DFT results

| Compound | Space group | Functional | Theoretical band gap [eV] |
|---|---|---|---|
| YNiSb | F-43m | hybrid DFT (HSE06) | 0.44 |